Simulation summary

- BaNdON (P21/c): PBE energy of formation -1.83 eV per atom